Relaxed structures from a DFT study of an O vacancy near the interface of HfO2 on GaAs(110)

They can include metastable forms and reference structures, such as a clean host or a free molecule. Learned potentials proposed many of the starting structures, and made any amorphous part.

A periodic cell (As48Ga48H4Hf39O77, charge -2), relaxed in HSE06:
216
Lattice="11.3358 0 0 0 12.0234 0 -0.0142 0.5917 27.5038" pbc="T T T"
As 7.054 0.105 0.004
Ga 8.204 2.277 0.051
As 1.254 0.099 0.325
As 6.894 4.37 0.277
Ga 2.85 2.028 0.454
As 1.367 4.028 0.461
Ga 8.696 10.362 0.478
Ga 8.514 6.141 0.625
Ga 2.654 10.143 0.587
As 1.284 8.072 0.737
As 7.343 8.298 0.652
Ga 2.637 6.036 0.806
Ga 5.864 0.179 2.205
As 9.809 2.172 2.178
Ga 0.013 0.229 2.406
As 4.316 2.107 2.433
Ga 5.672 4.166 2.405
As 4.32 10.234 2.375
Ga 11.321 4.068 2.456
As 4.332 6.202 2.509
Ga 5.71 8.231 2.501
As 9.964 6.125 2.561
As 9.957 10.245 2.559
Ga 11.252 8.196 2.709
Ga 8.527 2.15 4.295
As 1.437 0.203 4.42
As 7.088 0.162 4.36
As 1.47 4.14 4.413
As 7.084 4.137 4.418
Ga 2.878 10.231 4.401
Ga 2.928 2.15 4.45
Ga 8.483 6.14 4.5
Ga 2.861 6.175 4.485
As 7.114 8.184 4.492
Ga 8.503 10.212 4.509
As 1.474 8.2 4.558
As 9.93 2.169 6.334
Ga 0.027 0.179 6.44
Ga 5.696 0.163 6.382
Ga 0.036 4.159 6.403
Ga 5.69 4.159 6.445
As 4.26 10.196 6.427
As 4.279 2.157 6.478
As 4.279 6.169 6.483
As 9.947 6.166 6.459
Ga 0.026 8.181 6.534
Ga 5.676 8.189 6.466
As 9.953 10.188 6.483
Ga 8.521 2.171 8.36
As 1.456 4.171 8.392
As 7.095 4.167 8.445
Ga 2.842 10.198 8.449
As 7.117 12.174 8.373
Ga 2.851 2.153 8.477
Ga 2.87 6.17 8.503
Ga 8.518 6.171 8.456
As 1.451 8.169 8.515
As 7.101 8.185 8.45
Ga 8.544 10.175 8.494
As 1.415 12.19 8.462
As 9.97 2.187 10.336
Ga 0.06 4.181 10.387
As 9.93 6.158 10.446
Ga 5.641 8.207 10.424
Ga 5.684 12.181 10.365
As 4.244 2.144 10.48
Ga 5.646 4.157 10.451
As 4.258 6.182 10.52
Ga 0.044 8.136 10.532
As 4.214 10.199 10.462
As 9.982 10.15 10.492
Ga 0.021 12.191 10.503
As 7.269 12.181 12.233
Ga 8.553 2.249 12.318
As 1.506 4.163 12.353
As 7.044 4.159 12.442
Ga 8.374 6.195 12.353
As 7.009 8.209 12.41
Ga 8.541 10.102 12.482
Ga 2.754 10.181 12.496
As 1.389 12.205 12.546
Ga 2.9 2.13 12.579
As 1.437 8.108 12.561
Ga 2.944 6.142 12.651
Ga 5.636 12.107 13.953
As 10.084 2.274 14.246
Ga 11.31 4.451 14.207
As 9.662 6.223 14.389
Ga 11.144 8.182 14.411
As 4.14 10.23 14.436
Ga 5.654 4.196 14.512
Ga 5.63 8.247 14.465
Ga 11.231 12.12 14.541
As 4.32 2.077 14.557
As 9.773 10.181 14.605
As 4.262 6.208 14.728
H 9.042 2.355 15.324
O 1.155 5.163 15.407
H 6.662 8.413 15.628
O 6.384 11.708 15.641
O 6.928 4.264 15.941
O 0.361 8.053 16.303
O 0.522 12.232 16.262
Hf 8.224 5.789 16.709
Hf 4.362 11.98 16.71
Hf 1.469 6.279 16.884
O 8.622 8.041 17.208
O 8.881 4.041 17.341
Hf 10.241 9.162 17.328
O 8.442 1.484 17.435
Hf 7.289 11.815 17.363
O 3.071 1.286 17.504
O 5.805 1.29 17.508
O 6.45 6.446 17.456
Hf 6.899 2.992 17.627
O 2.767 10.832 17.576
O 3.182 7.539 17.672
O 2.811 4.989 17.75
O 8.988 10.768 17.76
O 5.014 3.894 17.852
O 5.379 10.576 17.875
Hf 10.162 2.69 18.027
O 0.099 5.45 18.027
Hf 4.574 5.996 18.045
Hf 1.243 12.314 18.027
O 1.035 2.496 18.314
Hf 3.166 3.084 18.423
Hf 3.696 9.363 18.518
O 8.694 6.134 18.724
O 11.31 10.449 18.76
Hf 7.402 7.692 18.93
O 10.708 7.966 19.002
O 10.735 0.948 19.055
O 5.257 7.861 19.282
O 7.308 11.869 19.46
Hf 9.386 11.642 19.627
O 7.046 3.305 19.657
Hf 10.515 5.993 19.659
O 2.153 9.11 19.91
O 7.754 9.375 19.907
O 4.853 5.304 20.023
O 1.92 0.668 20.06
O 4.303 2.211 20.086
O 2.233 3.833 20.092
O 4.175 10.436 20.266
Hf 0.172 9.152 20.39
Hf 0.774 2.449 20.546
Hf 6.269 10.569 20.583
Hf 8.855 3.278 20.741
O 7.243 6.894 20.82
O 8.95 1.164 21.03
Hf 5.528 3.514 21.004
O 9.364 5.223 21.123
O 0.666 6.425 21.064
O 10.17 10.584 21.152
Hf 3.488 0.627 21.252
Hf 5.257 6.886 21.255
O 3.289 7.122 21.504
Hf 2.286 5.207 21.595
O 5.454 12.157 21.594
O 10.033 8.027 21.675
Hf 3.119 9.217 21.779
O 5.285 8.895 21.894
O 7.192 4.373 22.121
O 0.207 1.297 22.173
O 0.985 3.711 22.216
O 4.086 4.294 22.299
O 1.135 8.946 22.275
O 7.504 10.837 22.341
Hf 8.196 6.223 22.508
O 3.09 11.101 22.617
O 2.928 1.862 22.674
O 5.937 2.337 22.727
Hf 9.184 9.592 22.741
O 9.333 2.995 22.838
Hf 9.69 0.952 22.904
Hf 0.199 7.265 23.063
O 5.849 6.548 23.176
O 7.754 8.257 23.332
O 1.788 5.946 23.417
Hf 6.28 12.282 23.395
O 10.007 6.027 23.561
Hf 0.989 2.408 23.813
O 10.004 11.16 23.838
Hf 7.592 3.212 23.916
Hf 5.844 8.68 23.903
Hf 4.234 3.054 23.995
O 3.54 8.873 23.973
O 7.908 1.162 24.053
O 10.238 8.596 24.187
O 5.564 10.627 24.336
O 7.825 5.343 24.447
O 4.64 0.973 24.531
Hf 3.46 11.409 24.587
O 10.742 1.46 24.69
O 1.735 12.423 24.731
O 4.011 5.067 24.822
O 2.451 3.23 24.916
O 0.201 4.246 24.937
O 5.945 3.576 25.007
Hf 5.834 5.71 25.149
O 0.864 7.286 25.2
Hf 9.809 5.095 25.337
Hf 2.037 5.27 25.304
O 0.938 9.861 25.364
Hf 11.296 11.67 25.413
O 5.722 7.646 25.556
Hf 2.541 8.559 25.665
O 8.817 3.399 25.779
Hf 10.724 8.566 26.082
O 3.408 10.319 26.34
O 3.101 6.801 26.442
O 9.729 6.764 26.564
O 10.003 10.426 26.622
H 3.922 2.568 26.831
H 6.432 8.815 26.958

A periodic cell (As48Ga48H4Hf39O77, charge -2), relaxed in HSE06:
216
Lattice="11.3358 0 0 0 12.0234 0 -0.0142 0.5917 27.5038" pbc="T T T"
Ga 8.232 2.307 0.032
As 1.24 0.134 0.298
As 6.921 4.393 0.297
Ga 2.825 2.067 0.444
Ga 8.704 10.394 0.442
As 1.332 4.066 0.459
Ga 8.529 6.186 0.624
Ga 2.641 10.179 0.56
As 1.263 8.114 0.716
As 7.346 8.334 0.659
Ga 2.613 6.073 0.791
Ga 5.854 0.204 2.184
As 9.808 2.192 2.186
Ga 0.012 0.249 2.389
As 4.301 2.131 2.424
Ga 5.665 4.186 2.403
As 4.31 10.257 2.356
Ga 11.314 4.089 2.474
As 4.318 6.221 2.494
Ga 5.7 8.252 2.495
As 9.952 10.266 2.539
As 9.962 6.147 2.571
Ga 11.25 8.218 2.696
As 7.074 0.176 4.346
Ga 8.517 2.163 4.296
As 1.431 0.214 4.41
Ga 2.92 2.162 4.446
As 1.461 4.151 4.437
As 7.072 4.15 4.424
Ga 2.874 10.244 4.384
Ga 2.854 6.186 4.474
Ga 8.472 6.153 4.5
As 1.47 8.213 4.548
As 7.1 8.196 4.494
Ga 8.49 10.225 4.487
As 9.919 2.172 6.343
Ga 0.016 0.18 6.425
Ga 5.685 0.169 6.37
Ga 0.025 4.16 6.433
Ga 5.678 4.16 6.45
As 4.25 10.2 6.417
As 4.263 2.161 6.481
As 4.266 6.169 6.478
As 9.935 6.168 6.465
Ga 0.012 8.185 6.516
Ga 5.664 8.191 6.471
As 9.937 10.191 6.469
Ga 8.514 2.168 8.37
As 1.426 4.162 8.45
Ga 2.824 10.191 8.428
As 7.106 12.172 8.362
Ga 2.831 2.149 8.478
As 7.085 4.16 8.455
Ga 2.847 6.159 8.485
Ga 8.51 6.161 8.461
As 1.434 8.161 8.5
As 7.091 8.174 8.459
Ga 8.529 10.169 8.481
As 1.394 12.184 8.455
Ga 5.664 12.162 10.344
As 9.934 2.179 10.374
Ga 5.641 8.187 10.441
As 4.208 10.175 10.431
As 4.23 2.134 10.479
Ga 5.641 4.137 10.463
Ga 0.034 4.165 10.47
As 9.907 6.145 10.467
As 4.252 6.157 10.489
Ga 0.025 8.121 10.512
As 9.959 10.129 10.486
Ga 11.325 12.181 10.488
As 7.252 12.136 12.202
Ga 8.483 2.221 12.344
Ga 8.366 6.169 12.385
Ga 2.747 10.169 12.444
As 1.463 4.139 12.483
As 7 4.154 12.489
As 1.441 8.085 12.522
As 6.971 8.168 12.462
Ga 8.526 10.059 12.485
As 1.391 12.19 12.498
Ga 2.898 2.114 12.579
Ga 2.929 6.112 12.579
Ga 5.652 12.062 13.938
As 9.994 2.155 14.269
Ga 11.218 4.305 14.345
As 9.677 6.179 14.412
Ga 11.173 8.131 14.386
As 4.094 10.225 14.401
As 4.326 2.027 14.542
Ga 5.525 8.228 14.497
Ga 11.277 12.079 14.496
Ga 5.653 4.135 14.608
As 9.818 10.136 14.572
As 4.14 6.152 14.712
H 9.053 2.147 15.44
O 6.418 11.691 15.601
H 6.529 8.363 15.683
O 7.016 4.155 15.988
O 0.668 4.706 16.011
O 0.618 12.274 16.169
O 0.44 7.966 16.257
Hf 4.332 11.975 16.647
Hf 8.25 5.727 16.757
Hf 1.675 6.333 16.806
O 8.624 7.981 17.164
Hf 10.225 9.154 17.273
O 9.105 3.965 17.357
O 6.47 6.396 17.426
Hf 7.188 11.657 17.405
O 5.779 1.241 17.472
O 3.111 1.299 17.468
O 2.789 10.828 17.547
O 3.235 7.505 17.639
Hf 7.029 2.829 17.659
O 2.938 4.926 17.665
O 8.363 1.271 17.753
O 5.358 10.505 17.755
O 8.944 10.673 17.756
O 5.163 3.85 17.932
Hf 11.049 3.945 17.857
Hf 1.253 12.331 17.974
Hf 4.657 5.947 18.117
O 1.174 2.609 18.227
O 0.451 5.82 18.286
Hf 3.338 3.027 18.469
Hf 3.729 9.369 18.5
O 0.059 10.503 18.576
O 8.717 6.123 18.73
Hf 7.397 7.668 18.943
O 10.655 8.118 18.988
O 10.995 0.968 19.152
O 5.263 7.783 19.278
Hf 9.41 11.924 19.422
O 7.223 11.775 19.492
O 7.304 3.299 19.652
Hf 10.502 6.206 19.836
O 2.167 9.165 19.869
O 2.087 0.705 19.962
O 4.946 5.27 20.045
O 7.704 9.28 19.985
O 4.464 2.204 20.119
O 2.318 3.809 20.078
O 4.262 10.385 20.24
Hf 0.17 9.343 20.302
Hf 0.782 2.386 20.484
Hf 9.149 3.432 20.682
Hf 6.324 10.537 20.701
O 7.244 6.859 20.84
O 8.952 1.272 20.918
Hf 5.709 3.53 21.003
O 10.099 10.711 20.996
O 0.722 6.387 21.158
Hf 3.551 0.669 21.266
O 9.394 5.34 21.258
Hf 5.271 6.851 21.313
O 3.3 7.118 21.46
Hf 2.317 5.152 21.598
O 10.1 8.078 21.591
Hf 3.133 9.219 21.74
O 5.459 12.127 21.692
O 5.294 8.864 21.933
O 0.261 1.263 22.136
O 0.978 3.704 22.181
O 7.175 4.46 22.203
O 1.139 9.008 22.211
O 4.184 4.312 22.282
O 7.561 10.895 22.404
Hf 8.179 6.296 22.596
Hf 9.225 9.637 22.649
O 3.098 11.107 22.585
O 2.964 1.9 22.669
O 6.006 2.345 22.732
O 9.367 3.042 22.729
Hf 9.706 0.959 22.773
Hf 0.258 7.304 23.031
O 5.886 6.582 23.236
O 7.778 8.324 23.315
O 1.855 5.965 23.429
Hf 6.324 12.319 23.455
O 10.033 6.12 23.61
O 10.07 11.189 23.732
Hf 1.019 2.419 23.774
Hf 7.658 3.249 23.901
Hf 5.856 8.699 23.937
O 7.992 1.206 24.024
Hf 4.286 3.083 23.98
O 3.548 8.893 23.972
O 10.263 8.659 24.123
O 5.578 10.647 24.361
O 4.652 0.997 24.536
O 7.869 5.385 24.508
O 10.742 1.492 24.602
Hf 3.471 11.426 24.557
O 1.748 12.454 24.705
O 4.058 5.069 24.849
O 2.481 3.253 24.879
O 0.235 4.274 24.918
O 6.006 3.585 24.998
Hf 5.872 5.718 25.197
O 0.873 7.33 25.178
Hf 2.069 5.279 25.291
O 0.949 9.904 25.341
Hf 11.292 11.713 25.34
Hf 9.866 5.147 25.36
O 5.749 7.663 25.592
Hf 2.542 8.586 25.656
O 8.876 3.435 25.781
Hf 10.723 8.618 26.02
O 3.406 10.353 26.325
O 3.104 6.826 26.438
O 9.742 6.831 26.573
O 9.987 10.478 26.56
H 3.909 2.629 26.834
H 6.432 8.825 26.968
As 7.049 0.734 27.491

A periodic cell (As96Ga96H8Hf78O155, charge +2), relaxed in HSE06:
433
Lattice="11.3358 12.0234 0 -11.3358 12.0234 0 -0.0142 0.5917 27.5038" pbc="T T T"
Ga -3.111 14.311 0.112
Ga 8.225 14.293 0.118
As -10.082 12.136 0.313
As 1.247 12.14 0.302
As -4.429 16.41 0.28
As 6.913 16.394 0.3
As 1.319 4.05 0.44
Ga -8.501 14.08 0.442
Ga 2.826 14.081 0.43
As 1.31 16.068 0.416
Ga -2.636 10.387 0.47
Ga 8.691 10.381 0.48
Ga -2.825 6.177 0.628
As -3.995 8.329 0.649
Ga -8.668 10.161 0.583
Ga 2.664 10.172 0.577
Ga -2.827 18.199 0.631
As 1.294 8.096 0.715
As 7.333 8.324 0.653
As 1.303 20.104 0.727
Ga 2.623 6.041 0.804
Ga 2.629 18.041 0.798
As -1.524 2.176 2.201
Ga -5.488 12.216 2.19
Ga 5.843 12.217 2.202
As -1.527 14.204 2.194
Ga 0.01 0.226 2.405
As -7.021 10.246 2.376
As 4.311 10.248 2.371
Ga 0.009 12.254 2.4
As -7.04 14.145 2.42
As 4.289 14.145 2.413
Ga -5.683 16.2 2.406
Ga 5.655 16.194 2.419
Ga -0.032 4.086 2.473
As 4.314 6.21 2.505
Ga -5.636 8.239 2.499
Ga 5.694 8.241 2.507
Ga -0.032 16.111 2.457
As 4.318 18.23 2.503
As -1.385 6.14 2.563
As -1.383 10.253 2.551
As -1.387 18.163 2.566
As -1.384 22.272 2.556
Ga -0.092 8.205 2.697
Ga -0.089 20.223 2.706
As -4.267 12.193 4.347
Ga -2.832 14.179 4.302
Ga 8.506 14.176 4.311
As 1.454 4.146 4.426
Ga -8.472 10.235 4.401
Ga 2.859 10.242 4.389
As -9.911 12.23 4.42
As 1.422 12.236 4.422
As 7.069 12.192 4.359
Ga -8.427 14.178 4.445
Ga 2.909 14.181 4.442
As -4.269 16.169 4.418
As 1.456 16.175 4.408
As 7.07 16.167 4.424
Ga -2.871 6.148 4.501
Ga 2.842 6.179 4.482
As -4.237 8.19 4.495
As 1.464 8.209 4.544
As 7.092 8.19 4.504
Ga -2.851 10.219 4.5
Ga 8.482 10.215 4.506
Ga -2.874 18.173 4.506
Ga 2.849 18.205 4.486
As 1.463 20.23 4.557
As -1.423 2.165 6.349
As -1.422 14.199 6.336
Ga 0.005 0.171 6.434
Ga 0.014 4.154 6.417
As -7.092 10.193 6.428
As 4.242 10.203 6.412
Ga -5.662 12.184 6.367
Ga 0.005 12.207 6.443
Ga 5.677 12.192 6.386
Ga -5.672 16.178 6.441
Ga 0.017 16.189 6.397
Ga 5.668 16.181 6.445
As -1.404 6.164 6.458
As 4.258 6.167 6.481
Ga -5.674 8.19 6.471
Ga 0 8.182 6.509
Ga 5.648 8.19 6.48
As -1.402 10.193 6.482
As -7.079 14.178 6.478
As 4.258 14.183 6.478
As -1.412 18.193 6.467
As 4.265 18.196 6.489
Ga 0.003 20.205 6.529
As -1.409 22.209 6.488
Ga -2.84 14.193 8.345
As 1.428 4.155 8.425
Ga -2.839 6.16 8.442
Ga -8.514 10.183 8.44
Ga 2.809 10.203 8.405
As -4.236 12.172 8.361
As 7.097 12.171 8.393
Ga 8.501 14.187 8.367
As -4.263 16.188 8.448
As 1.437 16.199 8.393
As 7.077 16.183 8.447
Ga 2.829 6.162 8.476
As -4.24 8.181 8.461
As 1.43 8.169 8.49
As 7.067 8.182 8.48
Ga -2.809 10.176 8.49
Ga 8.514 10.166 8.495
As -9.946 12.172 8.464
As 1.386 12.198 8.486
Ga -8.513 14.159 8.47
Ga 2.828 14.177 8.474
Ga -2.848 18.195 8.456
Ga 2.852 18.197 8.502
As 1.423 20.187 8.522
Ga -5.671 12.157 10.339
As -1.405 14.226 10.342
As -1.397 2.163 10.367
Ga 0.027 4.155 10.42
As -1.423 6.142 10.439
Ga -5.679 8.199 10.44
As 4.188 10.201 10.413
Ga 5.657 12.178 10.375
Ga -5.723 16.163 10.434
Ga 0.03 16.211 10.372
Ga 5.632 16.178 10.443
As 4.237 6.166 10.491
Ga 0.009 8.122 10.482
Ga 5.612 8.201 10.459
As -7.127 10.176 10.452
As -1.358 10.152 10.502
Ga -0.013 12.213 10.531
As -7.11 14.148 10.479
As 4.228 14.167 10.489
As -1.444 18.18 10.461
As 4.258 18.206 10.524
Ga 0.017 20.149 10.535
As -1.4 22.152 10.515
Ga -0.013 24.187 10.49
As -4.069 12.151 12.212
Ga -2.951 6.183 12.345
As 7.226 12.138 12.288
Ga 8.492 14.233 12.319
Ga -2.885 14.281 12.266
As 1.496 16.183 12.336
As 1.48 4.117 12.426
Ga 2.669 10.203 12.351
As 7.038 16.178 12.443
Ga -2.992 18.197 12.365
As 1.429 8.099 12.501
As -4.316 8.195 12.457
As 6.947 8.166 12.498
Ga -2.775 10.086 12.492
Ga 8.507 10.055 12.509
Ga -8.579 10.156 12.465
As -9.952 12.168 12.517
As -4.374 16.196 12.473
Ga 2.902 6.117 12.555
As 1.35 12.239 12.616
Ga -8.438 14.099 12.568
Ga 2.902 14.168 12.582
Ga 2.945 18.155 12.63
As 1.429 20.113 12.567
Ga -5.661 12.046 13.944
Ga 5.616 12.164 14.015
Ga -0.132 4.301 14.208
As -1.341 14.314 14.202
Ga -0.024 16.47 14.169
As -1.345 2.146 14.276
As 4.074 10.197 14.26
As -1.608 6.22 14.374
Ga -0.125 8.174 14.378
As -7.198 10.197 14.418
As -1.674 18.226 14.397
Ga -0.175 20.186 14.425
Ga -5.71 8.222 14.497
Ga 5.499 8.208 14.516
Ga 5.7 16.232 14.514
Ga -0.064 24.082 14.501
Ga -0.191 12.204 14.619
As -7.038 14.006 14.572
As 4.285 14.133 14.61
Ga -5.739 16.103 14.556
As -1.56 22.176 14.621
As 4.092 6.129 14.74
As -1.506 10.154 14.685
As 4.246 18.208 14.748
H -2.372 14.344 15.31
H 9.003 14.179 15.412
O 1.073 17.018 15.51
O -4.853 11.647 15.611
H -4.715 8.385 15.7
H 6.364 8.48 15.807
O 0.727 4.58 15.917
O 6.107 11.762 15.872
O 7.084 16.355 15.888
O -4.361 16.1 15.959
O -10.728 12.234 16.206
O 0.444 7.909 16.311
O 0.39 20.041 16.326
Hf 4.132 11.706 16.448
O 0.099 12.737 16.513
Hf -6.982 11.898 16.633
Hf -3.014 5.815 16.699
Hf 1.69 6.286 16.742
Hf -3.033 17.551 16.654
Hf 1.59 18.279 16.818
O -2.671 7.935 17.216
O -2.695 20.101 17.177
O -2.216 3.959 17.282
Hf -1.082 9.095 17.323
O -2.283 15.8 17.271
Hf -1.084 21.196 17.285
O 2.563 10.62 17.428
Hf -4.127 11.564 17.402
O 7.452 13.305 17.408
O -4.827 18.324 17.362
Hf -0.215 3.776 17.538
O -4.803 6.347 17.478
O 3.168 13.11 17.517
O -8.168 13.226 17.527
O -5.45 13.201 17.474
O 3.155 7.442 17.619
O -8.547 10.772 17.555
Hf 7.12 11.315 17.581
Hf -0.916 14.343 17.638
Hf -4.373 14.844 17.649
Hf 7.089 15.144 17.599
O 2.896 4.893 17.692
O 9.07 10.889 17.728
O 2.958 16.916 17.662
O 3.244 19.516 17.665
O -5.936 10.485 17.787
O -2.365 10.632 17.827
O 5.12 10.58 17.829
O -2.768 13.304 17.756
O 5.155 15.648 17.796
O -6.2 15.822 17.877
Hf 4.644 5.898 18.045
Hf -10.065 12.28 17.976
Hf 4.632 18.009 18.005
O 1.227 2.556 18.107
Hf 1.287 12.18 18.08
O 0.315 5.605 18.158
O 1.13 14.472 18.172
O 0.352 17.627 18.154
Hf 3.232 15.015 18.355
Hf -7.62 9.316 18.525
Hf 3.62 9.269 18.53
Hf -8.004 14.997 18.46
O -2.587 18.033 18.594
O 0.045 10.47 18.685
O 0.026 22.558 18.742
O -2.566 6.031 18.755
Hf -3.975 19.607 18.756
O -0.434 1.109 19.044
Hf -3.934 7.589 19.011
O -0.641 8.009 19.046
O -0.739 20.076 19.048
O 7.194 9.506 19.15
O -0.488 12.98 19.133
O 5.178 7.686 19.169
O -6.06 7.758 19.27
O -4.088 11.775 19.509
Hf 9.514 11.849 19.546
Hf -2.017 11.75 19.586
O 7.368 11.895 19.557
O -0.9 15.478 19.636
Hf -0.803 18.09 19.614
O -0.742 3.784 19.713
O -4.149 15.256 19.665
O 7.266 15.347 19.668
Hf -0.801 6.097 19.823
O 2.131 9.094 19.906
O 4.972 17.245 19.911
O 2.148 21.148 19.888
O -3.63 9.277 19.955
O 1.948 12.707 19.991
O -9.318 12.833 19.995
O 4.39 14.163 20.013
O 2.296 15.769 20.031
O -6.363 17.255 20.008
O 2.292 3.757 20.068
O -6.904 14.176 20.097
O 4.191 10.349 20.245
O -7.101 10.374 20.261
Hf 0.746 2.408 20.437
Hf 0.159 9.24 20.406
Hf 0.742 14.458 20.419
Hf 0.163 21.252 20.388
Hf -5.042 10.49 20.713
Hf 6.275 10.524 20.654
O -4.024 19.102 20.762
Hf -2.471 3.492 20.943
O -4.113 6.808 20.869
O 9.098 13.412 20.942
Hf -2.516 15.45 20.907
Hf 5.584 15.481 20.922
O -2.389 13.303 20.964
Hf -5.745 15.499 21.037
O 0.658 18.447 21.046
O 0.736 6.401 21.107
O -1.215 10.664 21.098
O -1.953 17.376 21.148
O -1.255 22.679 21.075
Hf 5.306 6.852 21.224
Hf 3.496 12.65 21.244
O -1.932 5.401 21.303
Hf -7.815 12.637 21.285
Hf 5.228 18.759 21.301
O 3.276 19.103 21.413
O 3.347 7.093 21.468
Hf 2.24 17.208 21.529
Hf 2.319 5.148 21.608
O -1.239 8.068 21.642
O 5.44 12.138 21.568
O -5.882 12.118 21.674
O -1.286 20.131 21.684
Hf -8.199 9.179 21.765
Hf 3.136 9.185 21.794
O -6.046 8.791 21.902
O 5.334 8.874 21.864
O 0.24 1.296 22.102
O 0.954 3.697 22.144
O 0.185 13.339 22.073
O 0.886 15.75 22.081
O -4.086 16.421 22.086
O 7.266 16.356 22.131
O 4.179 16.398 22.178
O 1.141 20.983 22.241
O 1.149 8.954 22.258
O 7.511 10.798 22.305
O -7.192 16.299 22.281
O -3.782 10.868 22.387
O 2.906 13.964 22.549
Hf -3.133 18.353 22.546
O -8.264 11.075 22.591
O 3.084 11.105 22.576
Hf -3.197 6.302 22.667
Hf -2.119 9.601 22.744
O -8.379 13.904 22.652
O 5.927 14.362 22.675
O -5.346 14.364 22.753
O -1.994 15.044 22.827
Hf -2.102 21.646 22.788
O -1.967 3.047 22.872
Hf -1.644 12.935 22.853
Hf 9.733 12.986 22.872
Hf 0.232 7.264 23.093
O -5.4 18.573 23.134
Hf 0.225 19.302 23.065
O -5.43 6.509 23.215
O -3.578 8.294 23.35
O 1.823 5.921 23.409
Hf 6.258 12.304 23.379
O 1.798 17.936 23.361
O -3.549 20.329 23.372
Hf -5.039 12.29 23.46
O -1.335 18.112 23.576
O -1.346 6.103 23.658
Hf 0.955 14.474 23.733
Hf 1.014 2.429 23.774
O -1.288 11.164 23.793
O 10.045 11.197 23.807
Hf -5.535 8.654 23.933
Hf 5.841 8.689 23.903
O 3.555 8.864 23.944
Hf 4.242 15.118 23.913
O -7.794 8.829 23.956
O 7.927 13.178 23.981
Hf -7.067 15.076 24.018
Hf -3.687 15.238 24.015
Hf 7.625 15.227 24.016
O -3.375 13.192 24.055
O -1.058 8.626 24.171
O -1.042 20.649 24.195
O -5.785 10.609 24.318
O 5.555 10.643 24.294
O 4.606 13.017 24.446
O -3.517 5.335 24.524
O -6.699 12.993 24.535
O -3.488 17.384 24.452
O -0.58 1.476 24.615
Hf -7.89 11.402 24.582
Hf 3.432 11.421 24.57
O -0.601 13.493 24.594
O -9.587 12.458 24.699
O 1.736 12.473 24.66
O 4.052 5.067 24.81
O 2.446 15.272 24.801
O 4.023 17.087 24.765
O 2.465 3.249 24.874
O 0.219 4.258 24.902
O 0.198 16.281 24.864
O -5.36 15.593 25.028
O 5.931 15.567 24.99
O 0.901 7.311 25.172
Hf -5.472 17.733 25.191
Hf 5.824 17.707 25.247
O 0.901 19.312 25.161
Hf 2.069 5.278 25.314
O 0.974 9.902 25.335
Hf 2.047 17.296 25.276
Hf -1.486 5.099 25.401
Hf -0.014 11.695 25.399
Hf -1.499 17.156 25.36
O 0.972 21.917 25.353
Hf -0.004 23.716 25.424
O 5.709 7.648 25.534
O -5.638 7.627 25.579
Hf 2.565 8.57 25.681
Hf 2.56 20.573 25.691
O -2.501 3.381 25.786
O -2.49 15.444 25.783
Hf -0.593 8.598 26.087
Hf -0.586 20.621 26.107
O -7.904 10.324 26.32
O 3.432 10.344 26.314
O 3.122 6.802 26.431
O 3.124 18.795 26.422
O -1.582 6.808 26.572
O -1.317 10.452 26.588
O -1.589 18.833 26.562
O -1.318 22.471 26.601
H -7.438 14.645 26.802
H 3.873 14.651 26.779
H -4.908 8.868 26.959
H 6.419 8.863 26.963
As -4.292 12.745 27.491
As 7.035 12.738 27.501
